Calculated properties

Task: estimate the GGA-PBEsol result for titanium niobium carbide (TiNbC) (I41md).
Answer: mean density of states in a window of roughly ±0.4 eV centred on EF 0.693 states/eV per atom, VRH shear modulus G 42.86 GPa, modulus of elasticity (Hill average) 119.5 GPa, elastic modulus C11 296.7 GPa, elastic modulus C12 89.69 GPa and elastic modulus C13 181.8 GPa

Task: estimate the GGA-PBEsol result for yttrium manganese ruthenium phosphide (YMnRuP2) (I-4m2).
Answer: mean density of states in a window of roughly ±0.4 eV centred on EF 0.621 states/eV per atom and maximum zone-centre vibrational frequency of the computational cell 453.9 1/cm

Q: What does HSE06 hybrid DFT give for CuAu-I-type MnNi?
A: The mean density of states in a window of roughly ±0.4 eV centred on EF is 0.264 states/eV per atom, the maximum zone-centre vibrational frequency of the computational cell is 261.0 1/cm and the largest on-site spin moment is 4.280 Bohr magnetons.

Task: estimate the LDA+U result for Ba2CuO2Se (P4/mmm) (remark: doubtful).
Answer: mean density of states in a window of roughly ±0.4 eV centred on EF 0.379 states/eV per atom

Q: What does HSE06 hybrid DFT give for intermetallic NbMo2Al9 (Fmmm)?
A: The mean density of states in a window of roughly ±0.4 eV centred on EF is 0.331 states/eV per atom.

Task: estimate the SOGGA result for intermetallic Ta9Sn2Pb (C2/m).
Answer: mean density of states in a window of roughly ±0.4 eV centred on EF 0.691 states/eV per atom

Q: What does TPSS give for BaTeSeS (Pmm2)?
A: The mean density of states in a window of roughly ±0.4 eV centred on EF is 0.183 states/eV per atom.

Q: What does DFT-LDA give for tin titanium selenide (SnTi2Se6) (R-3)?
A: The mean density of states in a window of roughly ±0.4 eV centred on EF is 0.396 states/eV per atom.

Q: What does GGA-PBEsol give for intermetallic PdPt5Cu2 (I4/mmm)?
A: The mean density of states in a window of roughly ±0.4 eV centred on EF is 1.228 states/eV per atom, the VRH shear modulus G is 72.29 GPa, the modulus of elasticity (Hill average) is 197.6 GPa, the maximum zone-centre vibrational frequency of the computational cell is 234.9 1/cm, the formation energy referenced to the P4/mmm phases of Pt3Cu and Pd3Cu is -14.76 meV/atom and the Hill-averaged Poisson ratio is 0.366.

Q: What does SOGGA give for Ga4Al2N4SbP (Cm)?
A: The mean density of states in a window of roughly ±0.4 eV centred on EF is 0.168 states/eV per atom.

Q: What does HSE06 hybrid DFT give for zirconium palladium phosphide (Zr3Pd4P4) (I-42m)?
A: The mean density of states in a window of roughly ±0.4 eV centred on EF is 0.168 states/eV per atom.

Q: What does optPBE-vdW give for ordered Zr0.5Ti0.5 (P-3m1) ((2,2) superlattice)?
A: The mean density of states in a window of roughly ±0.4 eV centred on EF is 1.363 states/eV per atom.

Q: What does r2SCAN meta-GGA give for CoCN2 (cobalt carbodiimide) (P63/mmc)?
A: The mean density of states in a window of roughly ±0.4 eV centred on EF is 0.343 states/eV per atom and the maximum zone-centre vibrational frequency of the computational cell is 1991 1/cm.

Task: estimate the GGA-PBEsol result for Zn3Sn3Sb4P2 (Cm) (remark: doubtful: it relaxed to a cell whose proportions differ from the given one's by over 8%).
Answer: mean density of states in a window of roughly ±0.4 eV centred on EF 0.144 states/eV per atom and formation energy referenced to the R3m phases of ZnSnP2 and ZnSnSb2 21.63 meV/atom

Task: estimate the GGA-PBEsol result for intermetallic HfTaPt10 (C2/m) ((001) biaxial strain, ε = -2%).
Answer: mean density of states in a window of roughly ±0.4 eV centred on EF 0.727 states/eV per atom and mean in-plane normal stress in the tension-positive convention -7.078 GPa

Q: What does WC give for intermetallic V3Al (P4/mmm)?
A: The mean density of states in a window of roughly ±0.4 eV centred on EF is 0.894 states/eV per atom.

Q: What does r2SCAN meta-GGA give for ruthenium platinum oxide (RuPtO4) (Cmmm) (remark: doubtful: the cells may be in different spin or electronic states, so their differences needn't come from the stated change)?
A: The mean density of states in a window of roughly ±0.4 eV centred on EF is 0.518 states/eV per atom.

Task: estimate the optPBE-vdW result for indium bismuth nitride (In4Bi3N) (P-43m).
Answer: mean density of states in a window of roughly ±0.4 eV centred on EF 0.533 states/eV per atom

Task: estimate the r²SCAN+SOC result for vanadium gallium carbide (V3GaC2) (P63/mmc).
Answer: mean density of states in a window of roughly ±0.4 eV centred on EF 0.512 states/eV per atom

Q: What does GGA-PBEsol give for SrCaRu2SiGe (P4mm)?
A: The mean density of states in a window of roughly ±0.4 eV centred on EF is 0.448 states/eV per atom, the maximum zone-centre vibrational frequency of the computational cell is 371.6 1/cm and the formation energy referenced to the P4mm phases of SrCaRu2Ge2 and SrCaRu2Si2 is -4.366 meV/atom.

Task: estimate the GGA-PBEsol result for SnSi4GeC4 (Cm).
Answer: mean density of states in a window of roughly ±0.4 eV centred on EF 0.091 states/eV per atom, maximum zone-centre vibrational frequency of the computational cell 829.5 1/cm and formation energy referenced to the Imm2 phases of SnSi4Ge5 and SnSi4C5 181.2 meV/atom

Task: estimate the v2-sregTM result for intermetallic Mn2NiPt9 (P-3m1) ((0001) biaxial strain, ε = +2.4%).
Answer: mean density of states in a window of roughly ±0.4 eV centred on EF 0.939 states/eV per atom, spin polarisation in the vicinity of the Fermi level -5.71 % and largest on-site spin moment 3.793 Bohr magnetons

Q: What does HSE06 hybrid DFT give for intermetallic TaVPd10 (C2/m) (in the unit cell of HfTaPd10)?
A: The mean density of states in a window of roughly ±0.4 eV centred on EF is 0.350 states/eV per atom, the spin polarisation in the vicinity of the Fermi level is 8.74 % and the largest on-site spin moment is 1.993 Bohr magnetons.

Q: What does HISS give for intermetallic RuRhPt4Al6 (I4/mmm)?
A: The mean density of states in a window of roughly ±0.4 eV centred on EF is 0.193 states/eV per atom.

Task: estimate the r2SCAN meta-GGA result for intermetallic Mg2PtAuGa (C2/c).
Answer: mean density of states in a window of roughly ±0.4 eV centred on EF 0.293 states/eV per atom and maximum zone-centre vibrational frequency of the computational cell 283.5 1/cm

Task: estimate the DFT-LDA result for Hf2Nb2PdIn (Pm).
Answer: mean density of states in a window of roughly ±0.4 eV centred on EF 0.831 states/eV per atom

Q: What does GGA-PBEsol give for cadmium mercury oxide (Cd5HgO6) (C2/m) (remark: doubtful)?
A: The mean density of states in a window of roughly ±0.4 eV centred on EF is 0.284 states/eV per atom.

Task: estimate the GGA-PBEsol result for Nb6C2ON3 (Cm) (+1.2% biaxial strain in the (001) plane).
Answer: mean density of states in a window of roughly ±0.4 eV centred on EF 0.159 states/eV per atom, E_strain 5.655 meV/atom and mean in-plane normal stress in the tension-positive convention 6.444 GPa

Task: estimate the DFT-LDA result for PdTeSe (P21/c) (+1.6% uniaxial strain along [010]) (remark: doubtful: this method may have relaxed the cell to another structure than the given one).
Answer: mean density of states in a window of roughly ±0.4 eV centred on EF 0.547 states/eV per atom, E_strain 1.512 meV/atom and uniaxial normal stress (compression negative) 1.425 GPa

Q: What does mBEEF give for intermetallic Hf3Ta3Sn2 (R32)?
A: The mean density of states in a window of roughly ±0.4 eV centred on EF is 1.054 states/eV per atom and the formation energy referenced to the Pm-3n phases of Hf3Sn and Ta3Sn is 44.62 meV/atom.

Task: estimate the r2SCAN meta-GGA result for SnGeSi4 (P3m1).
Answer: mean density of states in a window of roughly ±0.4 eV centred on EF 0.067 states/eV per atom

Task: estimate the WC result for Be2TeO (P-4m2).
Answer: mean density of states in a window of roughly ±0.4 eV centred on EF 0.142 states/eV per atom